At the r²SCAN level, a dilute Sc impurity in Ta2GaN (space group P63/mmc, #194) shows an enthalpy of solution of Sc substituting for Ta of -2.06 eV, a solution energy of Sc on the Ta site at saturation of 0.52 eV and a ΔV per Sc-for-Ta substitution of 1.6 Å³.